non-defect Zn-O bond near the interface of a-InGaZn<sub>4</sub>O<sub>7</sub> covered by a-Al<sub>2</sub>O<sub>3</sub>, 0.1 Å into the amorphous InGaZn4O7 from interface 2, total charge 0, reaction: Zn-O + H2O → Zn-OH + H-O | r2SCAN + harmonic transition-state theory (remark: one path at one site in one model; the bonds that change differ from those named; an end point may not be fully relaxed; more than one step, with one saddle converged; the path dips below its end; only H's modes are counted, with one too many at the saddle; no tunnelling; not checked against measurements) | kinetic isotope effect on the reverse rate, hydrogen over deuterium (at 125 °C): 1.1 | kinetic isotope effect on the reverse rate, hydrogen over deuterium (at 400 °C): 1.1
amorphous In-Zn oxide (In:Zn = 1:2), In atom (neighbours O at 2.10, 2.10, 2.12, 2.13, 2.37 and 2.52 Å; nearest metal In at 3.05 Å; 4.2 Å from the defect) at an O vacancy (charge +1; the missing O was bonded to 2 In and 2 Zn; nearest metals In at 1.8 Å, Zn at 2.0 Å, In at 2.6 Å, Zn at 3.0 Å and Zn at 3.0 Å) | HSE06 on r2SCAN geometries (remark: a learned potential made the glass; this form is never the stable one in HSE06) | net s spin on the atom (in its PAW sphere): 0.001 electrons | net p spin on the atom (in its PAW sphere): 0.000 electrons | net d spin on the atom (in its PAW sphere): 0.001 electrons
F at the Al Σ3 (112)[1-10] symmetric tilt GB (fcc), solute concentration at the boundary of 1 atom/0.78 nm² | PBEsol (remark: only its sign in r2SCAN was checked against measurements) | Rice-Wang change in the work of separation per solute atom (negative if embrittling) (solute at its most stable site on either fracture surface): -1.48 eV
amorphous phase of InGaZnO<sub>4</sub> (3 K/ps quench), In atom (bonded to 6 O; to 5 O without the defect; 3.26 Å from the defect) at interstitial H (charge -1; as a hydroxyl; nearest metals Zn at 2.4 Å, Ga at 2.5 Å, In at 2.6 Å, In at 2.7 Å and Zn at 3.0 Å) | r2SCAN (remark: such values missed their lab check, which had only other elements; a learned potential made the glass; it may ionize in a larger cell; metals trap two of the electrons, and in HSE06 such forms are almost never as stable as charge +1; includes a lasting rearrangement of the glass; the sign means little, as η is near 1) | quadrupole coupling C_Q of ¹¹⁵In: 121 MHz | field-gradient asymmetry η: 0.94
TaO(OH)<sub>3</sub>(H<sub>2</sub>O)<sub>2</sub> + C<sub>6</sub>H<sub>6</sub>O<sub>2</sub> = Ta(C<sub>6</sub>H<sub>4</sub>O<sub>2</sub>)(OH)<sub>3</sub>(H<sub>2</sub>O) + 2 H<sub>2</sub>O (aqueous), ligand, in any protonation state: catecholate | PBE0-D3(BJ)/SMD//B3LYP-D4 with 12 explicit outer waters (remark: not checked against measurements, and ωB97M-V/SMD's mean absolute error on binding constants is 1.8 log units) | log10 of the equilibrium constant at 25 °C: 7.6
alpha-quartz silicon dioxide (space group P3<sub>2</sub>21, No. 154), defect pair of a substitutional B impurity at the Si site and a substitutional As impurity at the Si site, in the q = 0 charge state | r2SCAN | Bader charge of O (one atom 0.7 Å from the defect's centre): -1.17 e | Bader charge of O (one atom 2.0 Å from the defect's centre): -1.61 e | Bader charge of O (one atom 2.4 Å from the defect's centre, the lower in value of 2 sorts there): -1.60 e | Bader charge of O (one atom 2.4 Å from the defect's centre, the higher in value of 2 sorts there): -1.35 e | Bader charge of O (one atom 2.5 Å from the defect's centre): -1.60 e | Bader charge of O (one atom 2.7 Å from the defect's centre): -1.35 e
bare Cu(111) vs. methylated amorphous SiO<sub>2</sub> standing in for SiOCH, σ(Si-CH<sub>3</sub>) = 2.8 nm⁻², σ(OH) = 1.4 nm⁻², initial uptake of TaCl5 after the inhibitor aniline (100 Pa; a layer with a one-molecule gap in each cell wherever it stays), gas-phase precursor at a pressure of 10 Pa | transition-state theory on rev-vdW-DF2//r2SCAN+rVV10 (no better than guessing on published processes) (remark: this method missed its lab check on sticking probabilities; first steps on ideal surfaces, not a film's selectivity; one patch of a glass that a learned potential made; the limits are for a further step that takes 1 s or no time; the slab may have a lower form; this approach missed its lab check on selectivity; uptake on SiOCH is rough) | lower limit of log10 of the uptake rate on Cu(111) over that on SiOCH (250 °C): -2.8 | lower limit of log10 of the uptake rate on Cu(111) over that on SiOCH (400 °C): -4.8 | lower limit of log10 of the uptake rate on Cu(111) over that on SiOCH (550 °C): -6.1 | upper limit of log10 of the uptake rate on Cu(111) over that on SiOCH (250 °C): 2.3 | upper limit of log10 of the uptake rate on Cu(111) over that on SiOCH (400 °C): 2.7 | upper limit of log10 of the uptake rate on Cu(111) over that on SiOCH (550 °C): 2.8
the gas-phase ion-pair formation e⁻ + BMe2(OEt) → BMe(OEt)⁺ + CH3⁻ + e⁻ | CCSD(T)//ωB97X-D3(BJ) (remark: not checked against measurements) | thermochemical threshold energy at 0 K: 9.88 eV
amorphous In-Ga-Zn oxide (In:Ga:Zn = 4:1:1), In atom (neighbours O at 2.11, 2.11, 2.12, 2.14 and 2.22 Å; nearest metal In at 3.25 Å; 2.69 Å from the defect) at interstitial H (charge 0; as H on metal; nearest metals Zn at 1.7 Å, In at 2.5 Å, In at 2.7 Å, Zn at 2.9 Å and In at 3.1 Å) | r2SCAN (remark: a learned potential made the glass; the structure isn't a minimum in HSE06; this form is never the stable one in HSE06) | net s spin on the atom (in its PAW sphere): -0.003 electrons | net p spin on the atom (in its PAW sphere): -0.003 electrons | net d spin on the atom (in its PAW sphere): -0.001 electrons
bare (0001)-oriented ruthenium surface, N atom (bonded to H and 2 C, and to Ru of the surface) of intact adsorbed imidazole, areal coverage of 0.99 per square nanometer | PBEsol ΔSCF on r2SCAN+rVV10 geometries (remark: not checked against measurements) | core-level N 1s binding-energy shift (relative to N bonded to H and 2 C in gaseous imidazole, after adding the adsorbate-free surface's work function): -1.33 eV
dissociation of adsorbed CH<sub>2</sub>N into adsorbed HCN and adsorbed H on the Ru/Si-terminated (110) surface of CsCl-type RuSi | r2SCAN+rVV10//rev-vdW-DF2 (remark: the same calculation in rev-vdW-DF2 missed its lab check) | activation barrier from the adsorbed reactant: 1.56 eV
the aqueous cleavage of the Ge-Ge bond of Ge(GeH3)(OH)2-GeH3 (a cluster model of germanium) by OH⁻, 3 further explicit waters, etchant at 1 mol/L, associative path | PBE0-D3(BJ)/SMD//B3LYP-D4 (remark: this method missed its lab check) | Gibbs energy of the product complex relative to the separated reactants (25 °C): 10.8 kJ/mol
gas-phase dissociative ionization e⁻ + MoMeF → MoMe⁺ + F + 2 e⁻ | B2GP-PLYP-D3(BJ)//ωB97X-D3(BJ) (remark: not checked against measurements) | thermochemical threshold energy at 0 K: 12.42 eV
hydroxylated α-Al<sub>2</sub>O<sub>3</sub>(0001) surface (15.3 bridging OH nm⁻²), reaction O-H* + W(NtBu)2(NMe2)2 → O-W(NtBu)2(NMe2)* + HNMe2 (first ligand exchange), lateral cell area of 1.37 nm² | r2SCAN+rVV10 (remark: this method missed its lab check on barriers; a lower path may exist) | activation barrier (from the adsorbed state): 0.75 eV | transition-state energy (relative to the separated reactants): -0.25 eV
Ge-doped m-ZrO<sub>2</sub> (P21/c), 25 cat% Ge, σ = 0, single SQS configuration, Zr<sub>24</sub>Ge<sub>8</sub>O<sub>64</sub> | r2SCAN (remark: the monoclinic phase is strongly distorted) | mean static permittivity (at fixed strain): 22.1 | lowest principal static permittivity (at fixed strain): 16.5 | middle principal static permittivity (at fixed strain): 22.0 | highest principal static permittivity (at fixed strain): 27.6
bare (110)-oriented molybdenum surface, Cl atom (bonded to Mo, and to 2 Mo of the surface) of intact adsorbed MoO2Cl2, areal coverage of 0.89 per square nanometer | r2SCAN+rVV10 (remark: partly dissociated, with a bond stretched by over 18%; at best metastable, as a reacted form is lower) | bond length Cl-Mo: 2.71 Å | shortest bond length Cl-Mo (to the surface): 2.52 Å | longest bond length Cl-Mo (to the surface): 2.83 Å | height above the adsorbate-free surface's top heavy atom: 2.4 Å
a single Ti adatom on Co(0001) | r2SCAN+rVV10 (remark: this method missed its lab check on barriers) | hopping diffusion barrier in the easiest direction: 0.115 eV
reaction Rh(acac)3* → Rh(CH3C(O)CHC(CH2)O)(acac)2* + H* on Rh(111) precovered with 23.5 B per nm², 1.57 nm² cell, acac: acetylacetonate | rev-vdW-DF2 (remark: the layer has a lower arrangement that the search missed; the surface itself rearranges; the search may have missed a lower arrangement of the layer) | C-H distance in the transition state (breaking bond): 1.64 Å | magnitude of the transition state's imaginary frequency (rigid slab): 719 cm-1 | net Bader charge on the adsorbate in the transition state: -0.55 e | zero-point correction to the forward barrier: -0.18 eV
surface-bound MoCl<sub>3</sub> on silicon-terminated tetragonal MoSi<sub>2</sub>(112) | r2SCAN+rVV10//rev-vdW-DF2 (remark: the same calculation in rev-vdW-DF2 missed its lab check; some starts fell apart, so it may be short-lived) | adsorption energy (negative if bound): -4.80 eV | formation energy (against Mo(s), HCl(g) and H2(g)): -4.11 eV
gas-phase dissociative electron attachment e⁻ + IMe → C5H7N2⁻ (SMILES [CH2]n1[c-][n+](C)cc1) + H, parent molecule: 1,3-dimethylimidazol-2-ylidene | PBE0-D3(BJ)//ωB97X-D3(BJ) (remark: not checked against measurements) | thermochemical threshold energy at 0 K: 3.72 eV
bare C54-TiSi2(001), C atom (in C2H6Ga; bonded to 3 H and Ga, and to Ti of the surface; one of 2 alike) of reacted GaMe3 (split into C2H6Ga (on Si and Ti) and CH3 (on Si and Ti)), coverage 0.64 per nm² | r2SCAN ΔSCF on r2SCAN+rVV10 geometries (remark: not checked against measurements; the thin slab distorts; the surface is metastable, as it has a lower form; other products may be lower) | core-level C 1s binding-energy shift (relative to C bonded to 3 H and Ga in gaseous GaMe3, after adding the adsorbate-free surface's work function): -1.35 eV | initial-state part of the C 1s shift (relative to C bonded to 3 H and Ga in gaseous GaMe3, after adding the adsorbate-free surface's work function): 1.16 eV | final-state (screening) part of the C 1s shift (relative to C bonded to 3 H and Ga in gaseous GaMe3, after adding the adsorbate-free surface's work function): -2.51 eV
β-Si3N4(0001) with 6.0 NH2 and 6.0 NH per nm², band of the bend of NH bonded to Mo and N (mixed with the rock of NH2 bonded to N; the higher in wavenumber of 2 such; one mode per cell) at the reacting site after the step N-MoF5* + N2H4 → N-MoF4(NHNH2)* + HF (earlier: MoF6 binds at N-H and loses F as HF; one surface proton had also moved), 1.5 nm² cell | rev-vdW-DF2 (remark: not checked against measurements; the product may have lower forms) | infrared intensity (per cell, field normal to the surface): 0.3 km/mol
tetragonal (P42/nmc) ZrO2 with Li on 6.25% of the cation sites and compensating vacancies on 4.69% of the O sites, stress-free, one quasi-random Zr30Li2O61 cell | HSE06 (remark: not checked against measurements; the tetragonal cell is distorted, and is tetragonal only on average) | shortest edge of the pseudocubic cell: 5.092 Å | middle edge of the pseudocubic cell: 5.095 Å | longest edge of the pseudocubic cell: 5.146 Å
Cu<sub>2</sub>O(100) with bridging OH at an areal density of 5.6/nm², standing in for copper's native oxide, reaction O-H* + MoOF4 → O-MoF4(OH)*, A = 1.43 nm², P = 10 Pa | transition-state theory on rev-vdW-DF2//r2SCAN+rVV10 (remark: this method missed its lab check on sticking probabilities; an electron probably moves on adsorption; with estimated vibrations) | log10 of the rate constant of the reaction from the adsorbed state in s⁻¹ (250 °C): 2.3